DFT results

TlBiSeTe (R3m), neutral bismuth vacancy, 28-atom cell, μ_i = μ_i(pure element) / WC (remark: doubtful) / formation energy: 2.7 eV
sodium lithium aluminum oxide (Na3LiAl4O8) (C2), neutral aluminum vacancy (site 1 of 3), 32-atom cell, μ_i = μ_i(pure element) / PBE+D4 (remark: doubtful: it includes the strain energy of another functional's geometry) / formation energy: 12.3 eV
body-centered cubic lithium metal, neutral hydrogen interstitial, 54-atom cell, μ_i = μ_i(pure element) / SevenNet-l3i5 (machine-learned potential) / formation energy: -0.7 eV
tin silicide (SnSi2) (P3m1), neutral silicon vacancy (next to 1 Si and 3 Sn), silicon-rich, 24 atoms/cell / optB88-vdW (remark: doubtful: it includes the strain energy of another functional's geometry) / formation energy: 1.2 eV
In4S5Se (C2), neutral antisite selenium on the sulfur sublattice (site 3 of 3), 40-atom cell, μ_i = μ_i(pure element) / PBEsol (remark: doubtful: it includes the strain energy of another functional's geometry) / formation energy: 0.2 eV
wurtzite aluminum nitride, neutral lithium interstitial, aluminum-rich, 36 atoms/cell / PBEsol / formation energy: 3.8 eV
TaNbO5 (Pm), neutral Nb interstitial, under +1% of biaxial strain in the (001) plane (on the ordered crystal's own axes), 28-atom cell, from the pure elements / SevenNet-l3i5 (machine-learned potential) / formation energy: 1.5 eV
Mo-Ir compound MoIr3 (Pm-3m), neutral oxygen interstitial, iridium-rich, 32 atoms/cell / LDA (remark: doubtful: it includes the strain energy of another functional's geometry) / formation energy: 1.0 eV
Si5C3Ge2 (P3m1), neutral antisite silicon on the carbon sublattice (site 2 of 3), 30-atom cell, μ_i = μ_i(pure element) / PET-MAD-S 1.6 (machine-learned potential) / formation energy: 1.3 eV
Al2PSb (P-4m2), neutral copper interstitial, 32-atom cell, μ_i = μ_i(pure element) / MACE-MPA-0+D3(BJ) (machine-learned potential) / formation energy: 1.2 eV
zinc orthotellurate (R3), neutral zinc vacancy (site 3 of 3), 40-atom cell, μ_i = μ_i(pure element) / MACE-MPA-0 (machine-learned potential) / formation energy: 4.3 eV
Ga4As3P (P-43m), neutral antisite arsenic on the phosphorus sublattice, 32-atom cell, μ_i = μ_i(pure element) / r2SCAN (remark: doubtful: it includes the strain energy of another functional's geometry) / formation energy: 0.0 eV
niobium phosphide (I41md), neutral lithium interstitial, phosphorus-rich, 36 atoms/cell / PBEsol / formation energy: 0.9 eV
W2GeSi3 (Amm2), neutral Si vacancy (next to 3 Ge, 2 Si and 5 W), 36-atom cell, from the pure elements / r²SCAN+D3(BJ) (remark: doubtful: it includes the strain energy of another functional's geometry) / formation energy: 2.4 eV
indium aluminum phosphide (In4AlP5) (Cm), neutral indium vacancy (site 4 of 4), 30-atom cell, μ_i = μ_i(pure element) / SevenNet-0 (machine-learned potential) / formation energy: 2.6 eV
CrB (Cmcm), neutral Cr-on-B antisite, 24-atom cell, Cr-rich / LDA (remark: doubtful: it includes the strain energy of another functional's geometry) / formation energy: 3.0 eV